ordered Nb2MoSi1.5Ge0.5 in Amm2 by SCAN (remark: doubtful: it includes the strain energy of another functional's geometry) => alloy formation enthalpy from the P4/mbm parent compounds Nb2MoSi2 and Nb2MoGe2 2.020 meV atom⁻¹